tetragonal SiO2 (silica) (space group I-42d, tetragonal), platinum at the silicon position, site fraction 1/16
functional: HSE06
remark: doubtful: it includes the strain energy of another functional's geometry
substitution energy E_sub: 11.2 eV